tetragonal KAlF4 [No. 119], +4.5% [100]/[001] shear strain
functional: DFT-PBEsol
ΔE vs. the undeformed cell: 1.410 meV/atom
shear stress τ: 0.659 GPa